First-principles data

Within r2SCAN, Ca2IrInO6 (C2/m) is found to have a density of states within about 0.2 eV of the Fermi level of 0.415 states/eV per atom and a largest spin moment on one atom of 1.166 μB.
Within HSE06, Ti$_4$MnPd$_3$ (P4/mmm) (remark: doubtful: the cells may be in different spin or electronic states, so their differences needn't come from the stated change) is found to have a density of states within about 0.2 eV of the Fermi level of 0.758 states/eV per atom.
Within PBEsol, cobalt aluminide (P2$_1$3) (with the lattice vectors of PtAl) is found to have a density of states within about 0.2 eV of the Fermi level of 1.177 states/eV per atom, a spin polarisation near the Fermi level of -50.95 % and a largest spin moment on one atom of 0.954 μB.
Within LDA, rock-salt GaTe (Fm-3m) (-0.5% uniaxial strain along [110]) is found to have a density of states within about 0.2 eV of the Fermi level of 0.379 states/eV per atom, a mean Fermi velocity of 11.99 10⁵ m/s, an energy relative to the unstrained cell of 0.101 meV/atom and a uniaxial stress, positive in tension of -0.301 GPa.
Fe$_3$CoMn$_2$ (C2/m) was studied in OFR2 (remark: doubtful), where its density of states within about 0.2 eV of the Fermi level equals 0.950 states/eV per atom, its spin polarisation near the Fermi level equals 6.23 % and its largest spin moment on one atom equals 2.007 μB.
Within r2SCAN, SrMg$_2$Ag$_4$ (I4/mmm) (uniaxial strain ∥ [110]: +2%) (remark: doubtful) is found to have a density of states within about 0.2 eV of the Fermi level of 0.329 states/eV per atom.
RuNi$_3$Ag$_3$Al (R3m) was studied in r2SCAN, where its density of states within about 0.2 eV of the Fermi level equals 0.569 states/eV per atom, its spin polarisation near the Fermi level equals -19.12 % and its largest spin moment on one atom equals 1.727 μB.
Within rMS-RPBEl, BaPtSi$_3$ (I4mm) (-3% isotropic strain within the (001) plane) is found to have a density of states within about 0.2 eV of the Fermi level of 0.292 states/eV per atom, an energy relative to the unstrained cell of 22.59 meV/atom and a mean in-plane stress, positive in tension of -6.324 GPa.
Within LDA, Nb5MnPt4 (P4/mmm) (on the lattice of Nb5MnRh4) is found to have a density of states within about 0.2 eV of the Fermi level of 0.907 states/eV per atom.
Within optB88-vdW, BaSr$_4$Ca (Amm2) is found to have a density of states within about 0.2 eV of the Fermi level of 1.229 states/eV per atom.
Within HISS, SnPt$_2$STe$_4$Se (Cm) (shear strain of +3% between the [001] and [010] directions) is found to have a density of states within about 0.2 eV of the Fermi level of 0.073 states/eV per atom.
MgScIr$_4$ (F$\bar{4}$3m) (uniaxial strain ∥ [111]: -1%) was studied in HSE06, where its density of states within about 0.2 eV of the Fermi level equals 0.637 states/eV per atom, its energy relative to the unstrained cell equals 1.640 meV/atom and its uniaxial stress, positive in tension equals -3.169 GPa.
Ti$_2$GeAs$_3$ (P$\bar{4}$m2) (with the lattice vectors of Hf$_2$GeAs$_3$) was studied in HSE06, where its density of states within about 0.2 eV of the Fermi level equals 0.308 states/eV per atom.
Within PBEsol, Cu$_5$Sn (Cmmm) (under 8 GPa pressure) is found to have a density of states within about 0.2 eV of the Fermi level of 0.276 states/eV per atom.
Rh$_4$NiSi$_2$ (R$\bar{3}$m) was studied in vdW-DF3-opt1, where its density of states within about 0.2 eV of the Fermi level equals 0.763 states/eV per atom.
Within LDA, platinum difluoride (P4$_2$/mnm) (with the lattice vectors of NiF$_2$) (remark: doubtful: a missing or small moment may come from starting with too little spin, or none) is found to have a density of states within about 0.2 eV of the Fermi level of 0.553 states/eV per atom.
Within vdW-DF2, InCuFe$_2$S$_4$ (I$\bar{4}$2m) (+1.5% isotropic strain within the (001) plane) is found to have a density of states within about 0.2 eV of the Fermi level of 0.804 states/eV per atom and a largest spin moment on one atom of 2.610 μB.
Within PBEsol, FePd$_2$Ni$_5$ (I4/mmm) is found to have a density of states within about 0.2 eV of the Fermi level of 0.932 states/eV per atom, a spin polarisation near the Fermi level of -57.30 %, a largest spin moment on one atom of 2.822 μB, a magnetocrystalline anisotropy (positive for an easy axis) of -0.040 meV/atom, a magnetocrystalline anisotropy per volume (positive for an easy axis) of -0.550 MJ/m³ and an orbital moment of the most magnetic element of 0.050 μB.
ordered Hf$_{0.5}$Ti$_{0.5}$Zr$_2$Si$_2$ (P4/m) (-1% isotropic strain within the (001) plane) was studied in r2SCAN, where its density of states within about 0.2 eV of the Fermi level equals 0.832 states/eV per atom, its energy relative to the unstrained cell equals 3.391 meV/atom and its mean in-plane stress, positive in tension equals -2.874 GPa.
Al$_4$BN$_4$P (R3m) (under 1 GPa pressure) was studied in LDA, where its density of states within about 0.2 eV of the Fermi level equals 0.115 states/eV per atom.
Within MS1, Ni$_3$Cu$_2$Co$_2$ (C2/m) is found to have a density of states within about 0.2 eV of the Fermi level of 0.587 states/eV per atom, a spin polarisation near the Fermi level of -44.89 % and a largest spin moment on one atom of 1.926 μB.
Cr$_4$Al$_3$ (I4/mmm) (-0.8% isotropic strain within the (001) plane) was studied in TASK (remark: doubtful), where its density of states within about 0.2 eV of the Fermi level equals 0.350 states/eV per atom, its spin polarisation near the Fermi level equals 27.50 % and its largest spin moment on one atom equals 3.091 μB.
TiSn$_2$Se$_6$ (R$\bar{3}$) was studied in r²SCAN+D3(BJ), where its density of states within about 0.2 eV of the Fermi level equals 0.178 states/eV per atom.
Within LDA, CrFeIr$_2$ (Pmmm) (+3% isotropic strain within the (001) plane) is found to have a density of states within about 0.2 eV of the Fermi level of 1.131 states/eV per atom, a mean Fermi velocity of 3.319 10⁵ m/s, a spin polarisation near the Fermi level of 5.06 %, a largest spin moment on one atom of 1.991 μB, a magnetocrystalline anisotropy (positive for an easy axis) of -0.258 meV/atom and a magnetocrystalline anisotropy per volume (positive for an easy axis) of -3.206 MJ/m³.